First-principles data

regular O atom near the interface of HfO2/SiO2 on Si(001), 1.3 Å into the amorphous SiO2 from interface 1, the upper (001) face of Si against SiO2, total charge +1, reaction: H in a bond of the channel → H on the interface's O | HSE06 + transition-state theory with a kT/h prefactor (remark: one path at one site in one model; the reactants have a lower arrangement; not checked against measurements) | log10 of the forward rate constant (s⁻¹) from the ZPE-corrected barrier at 125 °C -7.4 | log10 of the forward rate constant (s⁻¹) from the ZPE-corrected barrier at 400 °C 1.1
[Ce(C2H4O2)(OH)(H2O)7]3+ in water, capped square antiprismatic, singlet, ligand bound by 1 carboxyl O, protonated at carboxyl O; ligand, in any protonation state: acetate | B3LYP-D4/C-PCM with no outer waters | d(O–H) of the most positively charged hydrogen 0.972 Å | zero-point energy 642.5 kJ/mol | number of atoms coordinated to Ce 9
Ruddlesden-Popper Ca3Ti2O7, stress-free, space group Cmc21, the ideal Ruddlesden-Popper cell's axes a ≤ b, single domain at 0 K and fixed strain | LDA (remark: the same calculation in r2SCAN+rVV10 missed its lab check; the cell is polar, so this may be a frozen ferroelectric's response) | ε_r along b between E = −1 and +1 MV/cm 76.1 | induced polarization along b at 1 MV/cm (stiffer sense) 5.67 μC cm⁻² | energy storage density at 1 MV/cm along b, in the stiffer direction 2.69 J/cm³ | induced dipole moment per unit volume at 1 MV/cm along the dielectrically softer sense of b 7.63 μC cm⁻² | W_st (1 MV/cm, E ∥ b, softer sense) 3.95 J/cm³
a shorted capacitor of tetragonal (P4mm) BaTiO3 (001) between RuO2-ended SrRuO3(001) electrodes, 25 cation planes thick, ending in BaO, cubic perovskite SrRuO3 strained to fit the film, abrupt single-domain model, planes counted from the interface that the polarization points away from | r2SCAN+rVV10 (remark: not checked against measurements) | layer-resolved out-of-plane cation–anion polar shift (cation layer 13) 0.09 Å | layer-resolved out-of-plane cation–anion polar shift (cation layer 14) 0.11 Å | layer-resolved out-of-plane cation–anion polar shift (cation layer 15) 0.09 Å | layer-resolved out-of-plane cation–anion polar shift (cation layer 16) 0.11 Å | layer-resolved out-of-plane cation–anion polar shift (cation layer 17) 0.09 Å | layer-resolved out-of-plane cation–anion polar shift (cation layer 18) 0.11 Å
gas-phase reaction Al(C2H5)F2 → Al(C2H5)F + F | PBE0-D3(BJ) (remark: not checked against measurements) | Δ_rH(298 K) 631.4 kJ/mol | reaction entropy ΔS at T = 298 K and p = 1 bar 138 J/(mol K)
one H atom captured in an O vacancy in a-InGaZnO_x (In:Ga:Zn = 3:2:1), charge: +1, H–Ga bond: 1.60 Å, H–Zn bond: 1.62 Å, nearest O to H: 2.53 Å | r2SCAN (remark: a learned potential made the glass; this method's wavenumbers just missed their lab check) | highest harmonic wavenumber of H 1971 cm⁻¹ | Bader net charge on hydrogen -0.42 e
monoclinic zirconium oxide [P21/c], aluminum substitutional on zirconium, charge +1, spin 1, about C1 symmetry, nucleus: O with 1 Al at 2.10 Å and 2 Zr at 2.28 to 2.41 Å, with the most spin | r2SCAN on HSE06 geometries (remark: a lower, rearranged state exists; in a test radical the isotropic part was over 25% off the all-electron value) | Fermi contact hyperfine coupling a_iso of ¹⁷O -50.9 MHz | ¹⁷O dipolar hyperfine coupling T (A∥ = a_iso + 2T) -57.9 MHz
gas-phase dissociative electron attachment e⁻ + HfEtCl → HfEt + Cl⁻ | ωB97M-V//ωB97X-D3(BJ) (remark: not checked against measurements; the spin-orbit correction may lower a closed shell slightly too much) | thermochemical onset at 0 K 1.68 eV